| Crystal | Space group | Functional | VB1–VB2 splitting [eV] |
|---|---|---|---|
| C15H13NO2 | P-1 | r2SCAN+rVV10 | 0.16 |